Calculated properties

compound	case	functional	d_C–Sb (4 nearest Sb) [Å]	C–Sb stretching force constant for the 4 nearest Sb neighbors [eV/Å²]
Al1 Sb1	substitutional carbon impurity at the aluminum site (C_Al), charge state +1	r²SCAN	2.32	4.0